Calculated properties

compound  system  functional  remark  result
Ge(111), with one H on each top Ge atom  etch step H(g) → H (on the site's neighbour Ge), with the surface's Ge-Ge parted (the first reaction of H• near the Ge-Ge back bond of (*Ge)3GeH), 1.25 nm² cell  RPBE//r²SCAN+rVV10  not checked against measurements  relative energy of the product (separated reactants = 0) -0.84 eV
α-Al2O3(0001) hydroxylated to 15.3 bridging OH/nm²  reaction O-GaEt2* + H2O → O-GaEt(OH)* + C2H6 (co-reactant's ligand exchange; following O-H* + GaEt3 → O-GaEt2* + C2H6; the grafted Ga is bonded to one O and one OH of the surface), 1.37 nm² surface cell  rev-vdW-DF2//r²SCAN+rVV10  not checked against measurements  E_rxn (non-interacting reactants to non-interacting products) -1.13 eV; relative energy of the adsorbed product state before desorption (separated reactants = 0) -1.34 eV; volatile by-product desorption energy 0.22 eV
silicon (amorphous, hydrogenated, 10 at.% H, cell formula H12Si108)  reaction Si-H + H2S → Si-SH + H2 of one molecule with one Si-H bond, bond length 1.5 Å (site chosen for a low product energy), attacked Si bonded to 1 H and 3 Si, leaving H bonded to 1 Si  r²SCAN on r²SCAN+rVV10 geometries  the same calculation in r2SCAN+rVV10 missed its lab check on reaction energies; a learned potential made the glass; some cells of the glass have a lower form  E(reacted glass) + E(gas-phase by-product) − E(pristine glass) − E(gas-phase reactant) -0.43 eV
(110)-oriented silicon in which every top surface atom carries one H atom  etch step (*Si)(*SiH)SiF2 + F2(g) → (*SiH)SiF3 + *SiF (F2 breaking the Si-Si back bond; once the site has reacted with 1 HF), 1.25 nm² supercell  rev-vdW-DF2//r²SCAN+rVV10  not checked against measurements  relative energy of the product (separated reactants = 0) -8.12 eV
hydrogenated amorphous SiC with 42 atomic percent hydrogen (simulated as Si40C44H60)  reaction Si-Si + H2S → Si-SH + H-Si of one molecule with one Si-Si bond, average of 3 typical bonds  r²SCAN on r²SCAN+rVV10 geometries  the same calculation in r2SCAN+rVV10 missed its lab check on reaction energies; the glass is a bond-switching model; many such bonds gave no path  energy of the product minus that of the free molecule plus the empty glass 1.25 eV
the reaction NH* → H* + N* on Pt(111)  -  RPBE//rev-vdW-DF2  not checked against measurements  reaction energy for separately adsorbed reactants and products 0.37 eV
reaction Mo(NH3)Cp2* → Mo(NH3)(Cp)* + (Cp)* on Mo/N-terminated β-Mo2N(001)  -  rev-vdW-DF2  this method puts whole depositions too far uphill; an adsorbate's ring lies on the surface, and has nearly left its metal  reaction energy for separately adsorbed reactants and products -0.07 eV
loss of one H atom from adsorbed C2H5 to the Al/Ru-terminated RuAl(110) surface, leaving CH3CH* and H*  -  optB88-vdW//rev-vdW-DF2  not checked against measurements  reaction energy for separately adsorbed reactants and products -0.27 eV
Cl loss from SiHCl3* to give SiHCl2* and Cl* on the Si-terminated (10-12) facet of NbSi2 already carrying 16.3 F adatoms per nm²  1.53 nm² surface supercell  r²SCAN+rVV10//rev-vdW-DF2  not checked against measurements; the surface itself rearranges; the layer rearranges into a higher form than its reference, and a lower one may exist; an adsorbed state may be short-lived; the layer has a lower arrangement that the search missed; may include a further rebuilding of the surface  reaction energy for separately adsorbed reactants and products 1.75 eV
the reaction Si3H8* → SiH3SiH2* + SiH3* on Si/Ti-terminated C54-TiSi2(131) (axes a < b < c)  -  rev-vdW-DF2  not checked against measurements; an adsorbate has partly split  reaction energy for separately adsorbed reactants and products -1.36 eV
the reaction SiH4* + F* → SiH3* + HF* on Si-terminated IrSi(011) (axes b < a < c) precovered with 5.1 F per nm²  1.57 nm² cell  r²SCAN+rVV10//rev-vdW-DF2  not checked against measurements; an adsorbed state may be short-lived; it may split as it lands; the surface itself rearranges; the layer rearranges into a higher form than its reference, and a lower one may exist  reaction energy for separately adsorbed reactants and products -1.54 eV
reaction Ni(dmap)2* → Ni(dmap)* + dmap* on Ni/Si-terminated NiSi(111) precovered with 13.0 Si per nm²  1.54 nm² cell, dmap: 1-dimethylamino-2-propoxide  r²SCAN+rVV10//rev-vdW-DF2  this method puts whole depositions too far uphill; the surface itself rearranges; the search may have missed a lower arrangement of the layer  reaction energy for separately adsorbed reactants and products -3.75 eV
CaMgSi2O6 in non-crystalline form  reaction Si-O + NH3 → Si-NH2 + H-O of one molecule with one Si-O bond, at one 1.6 Å bond picked as typical, with the attacked Si bonded to 4 O, and the leaving O to 1 Si, 1 Mg and 1 Ca at angles of 118° and 144° to the bond  rev-vdW-DF2 on r²SCAN+rVV10 geometries  the same calculation in r2SCAN+rVV10 missed its lab check on reaction energies; a learned potential made the glass; other bonds change too; the search is unsure in glasses with a metal  energy of the product minus that of the free molecule plus the empty glass 1.06 eV
CH3N(CH3)CH2CH2NCH2* dissociation into CH3N(CH3)CH2CH2N* and CH2* on the Co/Si-terminated CoSi2(110) surface  -  r²SCAN+rVV10//rev-vdW-DF2  not checked against measurements  reaction energy for separately adsorbed reactants and products -0.98 eV
InGaZnO4 in non-crystalline form  reaction Zn-O + H2 → Zn-H + H-O of one molecule with one Zn-O bond, for cleavage of an individual 1.97 Å Zn–O bond chosen for a low-lying transition state, target Zn bearing 4 O, departing O shared by 2 Zn and 2 In at 84°, 113° and 166° to that bond  rev-vdW-DF2 on r²SCAN+rVV10 geometries  the same calculation in r2SCAN+rVV10 missed its lab check on reaction energies; a learned potential made the glass; other bonds change too; the search is unsure in glasses with a metal; reducing the cations instead may be far more favourable  energy of the product minus that of the free molecule plus the empty glass 0.15 eV
the reaction BF* → B* + F* on Rh(100)  -  optB88-vdW//rev-vdW-DF2  not checked against measurements  reaction energy for separately adsorbed reactants and products 0.98 eV